Simulation summary

Calculations on an N atom (in C2H6N; bonded to 2 C, and to Al of the surface) of reacted Sn(NMe2)4 (split into C4H12N2Sn (on Al and N), C2H6N (on Al and N) and C2H6N (on Al)) on clean (10$\bar{1}$0) surface of AlN (θ = 0.59 nm⁻²) with HSE06 ΔSCF on r2SCAN+rVV10 geometries (remark: its lab check passed, but had no case like this; other products may be lower) yield a N 1s core-level binding energy (CLBE, from the surface's pre-adsorption vacuum level, aligned to one measured peak) of 402.65 eV and a XPS chemical shift of N 1s from the substrate component of 1.53 eV.